Computed values

α-aluminium oxide (space group #167), Si(Al)-Ca(Al) pair, charge +2, spin 1, about C1 symmetry, nucleus: Al with 6 O at 1.80 to 2.15 Å, 5.86 Å from the atom with the most spin by r2SCAN on HSE06 geometries => aluminum-27 nuclear quadrupole coupling eQV_zz/h -6.96 MHz, Voronoi spin population of the atom -0.005 electrons
w-aluminum nitride, B(Al)-B(Al) pair, charge +1, spin 1/2, about C1 symmetry, nucleus: Al with 4 N at 1.85 to 1.96 Å, 1.96 Å from the atom with the most spin by PBEsol on HSE06 geometries => aluminum-27 nuclear quadrupole coupling eQV_zz/h 6.27 MHz, Voronoi spin population of the atom 0.003 electrons